First-principles data

- amorphous In-Ga-Zn oxide (In:Ga:Zn = 1:1:4), In atom (bonded to 6 O at 2.10 to 2.37 Å), defect-free, quenched sample 6: HSE06 on r2SCAN geometries (remark: such values missed their lab check, which had only other elements; a learned potential made the glass) quadrupole coupling constant C_Q of ¹¹⁵In 176 MHz
- initially bare β-Si3N4(10-10), then modified (2 N replaced by 3 O: 6.0 per nm²), recoil ejection of SiO3 from the surface, kick along the outward normal to the group SiO3 as a whole with ligands that it shared with its neighbours, which has 1 Si-O and 3 O-Si bonds to the surface and whose Si lies 2.42 Å below the highest atom, 1.32 nm² cell at 0 K, one trajectory after a recoil of 29.67 eV, the departing fragment being the kicked atoms with any ligands that hung on them, less any that have broken away: r2SCAN molecular dynamics sum of the atomic-sphere magnetic moments of the departing fragment at 6.35 fs 0.00 μ_B, sum of the atomic-sphere magnetic moments of the departing fragment at 13.17 fs 0.00 μ_B, sum of the atomic-sphere magnetic moments of the departing fragment at 20.13 fs 0.00 μ_B, sum of the atomic-sphere magnetic moments of the departing fragment at 29.11 fs 0.00 μ_B, sum of the atomic-sphere magnetic moments of the departing fragment at 39.53 fs 0.01 μ_B, sum of the atomic-sphere magnetic moments of the departing fragment at 53.08 fs 0.22 μ_B
- zinc-blende indium(III) phosphide, oxygen dopant on a phosphorus site complexed with a silicon dopant on an indium site, charge +1, spin 1/2, about Cs symmetry, nucleus: P with 4 In at 2.54 to 2.57 Å, 2.54 Å from the atom with the most spin, mean of 2 alike: PBEsol on HSE06 geometries (remark: this charge is never the stable one; the isotropic part lacks core polarization; in a test radical the isotropic part was over 25% off the all-electron value) isotropic ³¹P hyperfine coupling constant 55.7 MHz, b(³¹P) (A∥ = a + 2b) 14.5 MHz
- bare Cu2O(111), etch step *Cu + *OH + HCl(g) → *Cu-Cl + H2O(g) (HCl turning OH into H2O; once the site has reacted with 1 HCl), 1.24 nm² cell: r2SCAN+rVV10 (remark: other bonds change too; the saddle covers only a later part of the step; the surface is metastable, as it has a lower form; charges from the smooth valence density) Bader charge of the reacting O atom at the transition state -1.23 e, Bader charge of the reacting Cl atom at the transition state -0.44 e, Bader charge of the reacting H atom at the transition state 0.44 e
- amorphous gallium zinc oxide with an atomic Ga:Zn ratio of 1:1, Ga atom (neighbours O at 1.87, 1.88 and 1.90 Å; H at 1.54 Å; nearest metal Zn at 3.08 Å; 1.54 Å from the defect) at an O vacancy holding two H (charge 0; as two H on metals; the missing O was bonded to 2 Ga and 1 Zn; nearest metals Ga at 1.8 Å, Ga at 2.1 Å, Zn at 2.1 Å, Ga at 3.5 Å and Zn at 3.7 Å): LAK ΔSCF on r2SCAN geometries (remark: not checked against measurements; a learned potential made the glass) Ga 2p XPS binding energy shift vs. the mean over Ga atoms in the defect-free film 0.11 eV
- (100) surface of Si0.5Ge0.5 with each dimer capped by OH at silicon and H at germanium, the groups alternating sides along the row, Al atom (in C5H13AlO; bonded to 2 C and O, and to O of the surface) of reacted AlMe2(OiPr) (turned into C5H14AlO2 (with OH from the slab, on Si)), surface concentration Γ = 0.82 nm⁻²: HSE06 ΔSCF on r2SCAN+rVV10 geometries (remark: its lab check passed, but had no case like this; one random arrangement of the alloy; its calibration, in a metal, may not carry over; other products may be lower) BE(Al 2p3/2) relative to E_vac of the surface prior to adsorption (single-line experimental calibration) 77.59 eV
- amorphous oxide with a metal composition of In:Ga:Zn = 1:1:2, O atom (bonded to 3 In and 1 Zn; 2.81 Å from the defect) at an O vacancy (charge +2; the missing O was bonded to 2 In and 2 Zn; nearest metals Zn at 2.3 Å, In at 2.3 Å, In at 2.4 Å, Zn at 2.9 Å and Zn at 3.2 Å): r2SCAN meta-GGA (remark: not checked against measurements; a learned potential made the glass; includes a lasting rearrangement of the glass; without the cell's charged background, about 0.2 eV higher per unit of positive charge; with the core hole its sign may differ) initial-state O 1s core-level binding energy shift relative to the O average in the defect-free film 0.43 eV, initial-state chemical shift of the O 1s XPS binding energy from the same atom's defect-free value 0.56 eV
- β-Ga2O3 in C2/m, Mo on Ga's site, on the Ga site with 6 O neighbours at a mean 2.00 Å, net spin 1 μB at charge +2 and 2 μB at charge +1: r2SCAN meta-GGA (remark: from an extrapolated curve; such barriers missed their lab check, and real ones can be far lower) classical barrier to electron trapping by the defect in charge state +2, from configuration-coordinate curves 0.14 eV
- Nb(N(CH3)2)5 + Si2H6 → NbH(N(CH3)2)4 + CH3N(CH3)SiH2SiH3 (gas phase): transition-state theory with Eckart tunneling on ωB97M-V//ωB97X-D3(BJ) (remark: not checked against measurements) log10 of the bimolecular rate constant in cm³/(molecule·s) at 100 °C (high-pressure limit) -23.0, log10 of the bimolecular rate constant in cm³/(molecule·s) at 200 °C (high-pressure limit) -21.6, log10 of the bimolecular rate constant in cm³/(molecule·s) at 300 °C (high-pressure limit) -20.7, log10 of the bimolecular rate constant in cm³/(molecule·s) at 400 °C (high-pressure limit) -20.0
- monoclinic zirconium dioxide in P21/c, iridium dopant on a zirconium site, q = -3: r2SCAN meta-GGA (remark: such values missed their lab check, which had only other elements) initial-state shift in Zr 3d core-electron binding energy (ΔCEBE) from its perfect-crystal value, for a single atom 3.0 Å from the defect center -0.91 eV, initial-state ΔE_B(Zr 3d), defective minus perfect crystal, for a single atom 3.1 Å from the defect centre (lower signed value of 2 site types there) -0.73 eV, Zr 3d BE(defective) − BE(pristine), initial state only, single atom, higher-valued of 2 kinds of site at 3.1 Å from the defect centre -0.48 eV, initial-state shift in Zr 3d core-electron binding energy (ΔCEBE) from its perfect-crystal value, for a single atom 3.4 Å from the defect center -0.62 eV, initial-state shift in Zr 3d core-electron binding energy (ΔCEBE) from its perfect-crystal value, for a single atom 3.5 Å from the defect center -0.73 eV, initial-state shift in Zr 3d core-electron binding energy (ΔCEBE) from its perfect-crystal value, for a single atom 3.7 Å from the defect center -0.54 eV
- SiBr on the Si-terminated (110) surface of Mo3Si precovered with 11.8 O/nm², slab cell with a surface area of 1.35 nm²: rev-vdW-DF2 (remark: the surface itself rearranges; the layer has a lower arrangement that the search missed) net Bader charge of the adsorbate -0.04 e, work function shift upon adsorption -0.09 eV, harmonic ν_max of the adsorbate 485 cm^-1
- amorphous In-Zn oxide (In:Zn = 2:1), In atom (with a share of the trapped electrons; neighbours O at 2.12, 2.19, 2.23 and 2.30 Å; nearest metal In at 2.84 Å; 4.78 Å from the defect) at an O vacancy holding one H (charge -1; as H on metal; the missing O was bonded to 4 In; nearest metals In at 2.0 Å, In at 2.2 Å, In at 2.3 Å, In at 2.6 Å and Zn at 3.5 Å): r2SCAN meta-GGA (remark: a learned potential made the glass; it may ionize in a larger cell; metals trap two of the electrons, and in HSE06 such forms are almost never as stable as charge +1) change in atomic-sphere s occupancy Δn_s (same atom, with the defect minus without) 0.13